DFT results

RPA@r2SCAN gives Pd5 S1 in C2/m, No. 12 (remark: doubtful: it includes the strain energy of another functional's geometry) a ΔE_f of -0.1 eV atom⁻¹.
HSE gives Al1 Co1 Ru1 W1 in Pmmm, No. 47 a ΔE_f of -0.3 eV atom⁻¹.
GGA-PBEsol predicts that N2 Y3 in R3̄m, No. 166 has a ΔE_f of -1.5 eV atom⁻¹.
HSE gives Co3 Ir3 Ta1 W1 in Amm2, No. 38 a ΔE_f of -0.4 eV atom⁻¹.
MACE-MPA-0 (machine-learned potential) gives Al4 As1 B1 P4 in I4̄, No. 82 a ΔE_f of -0.4 eV atom⁻¹.
r²SCAN predicts that Ag2 Ga1 Sb1 Te4 in C2, No. 5 has a ΔE_f of -0.1 eV atom⁻¹.
LDA gives C1 Cr2 Pt1 W1 in P4/mmm, No. 123 (remark: doubtful: it includes the strain energy of another functional's geometry) a ΔE_f of 0.0 eV atom⁻¹.
HSE predicts that Bi1 H2 Lu1 O2 S2 in Pm, No. 6 has a ΔE_f of -1.5 eV atom⁻¹.
SCAN gives Ca1 Fe1 Mg1 O6 Sr1 in F4̄3m, No. 216 (remark: doubtful: it includes the strain energy of another functional's geometry) a ΔE_f of -2.0 eV atom⁻¹.
GGA-PBEsol predicts that Al5 Cu2 Ta1 in I4/mmm, No. 139 has a ΔE_f of -0.2 eV atom⁻¹.
MACE-MPA-0 (machine-learned potential) gives SiBiTe3 in R-3 (remark: doubtful: it includes the strain energy of another functional's geometry) a ΔE_f of -0.2 eV atom⁻¹.
optB88-vdW gives La3 Te4 in R3̄m, No. 166 a ΔE_f of -1.5 eV atom⁻¹.
r²SCAN gives Ba2AgSbO6 in I4/m a ΔE_f of -1.9 eV atom⁻¹.
r2SCAN-L gives Cd2 Sr1 Te4 Y1 in Imma, No. 74 (Imma-type order, 62% pairs of dissimilar atoms) (remark: doubtful: it includes the strain energy of another functional's geometry) a ΔE_f of -1.0 eV atom⁻¹.
LDA gives K2HfRuO6 in Fm-3m (remark: doubtful: it includes the strain energy of another functional's geometry) a ΔE_f of -2.4 eV atom⁻¹.
SOGGA predicts that MnVB6 in Cm has a ΔE_f of -0.4 eV atom⁻¹.
r²SCAN predicts that Br6 Nb1 Tl2 in C2/m, No. 12 has a ΔE_f of -1.1 eV atom⁻¹.
r2SCAN+rVV10 predicts that Mo2NbSe2Te4 in P3m1 has a ΔE_f of -0.5 eV atom⁻¹.
r2SCAN+D3(BJ) gives Al3 As1 Ga1 P3 in P3m1, No. 156 a ΔE_f of -0.6 eV atom⁻¹.
In experiments on TiNi3 (P63/mmc), the formation enthalpy is -138.8 kJ/mol, or -0.35964 eV/atom (298 K). r²SCAN gives D022-TiNi₃ a ΔE_f of -0.4 eV atom⁻¹.
MS-B86bl predicts that Co2NiGa in P4/mmm has a ΔE_f of -0.2 eV atom⁻¹.
r²SCAN predicts that Au2 La1 Mg1 Zn2 in C2/m, No. 12 has a ΔE_f of -0.6 eV atom⁻¹.
WC predicts that InYSe2 in C2/c (remark: doubtful: it includes the strain energy of another functional's geometry) has a ΔE_f of -1.2 eV atom⁻¹.
PET-OMat-S (machine-learned potential) predicts that B4 Cr1 W1 in P6/mmm, No. 191 has a ΔE_f of -0.2 eV atom⁻¹.
r2SCAN+D4 gives Ga2Al4Sb3As3 in Cm (remark: doubtful: it includes the strain energy of another functional's geometry) a ΔE_f of -0.3 eV atom⁻¹.
r²SCAN gives V6PdSn in P3 a ΔE_f of -0.1 eV atom⁻¹.
LDA predicts that Cu7 Sn3 in C2/m, No. 12 (remark: doubtful: it includes the strain energy of another functional's geometry) has a ΔE_f of 0.1 eV atom⁻¹.
When MoC (P-6m2) is measured, the formation enthalpy is -8.4 kJ/mol (simple hexagonal, 298 K). OFR2 gives gamma-MoC in P-6m2 a ΔE_f of -0.3 eV atom⁻¹.
N12 gives Ga1 S3 Sb1 in R3m, No. 160 (remark: doubtful: it includes the strain energy of another functional's geometry) a ΔE_f of -0.3 eV atom⁻¹.
LAK predicts that Ca1 O4 Sn1 Sr1 in Cmcm, No. 63 (remark: doubtful: it includes the strain energy of another functional's geometry) has a ΔE_f of -2.7 eV atom⁻¹.
HSE predicts that Ce5 P4 S1 in Immm, No. 71 (remark: doubtful) has a ΔE_f of -2.3 eV atom⁻¹.
HSE gives La1 Mn4 Si4 Y1 in Cmmm, No. 65 (remark: doubtful) a ΔE_f of -0.6 eV atom⁻¹.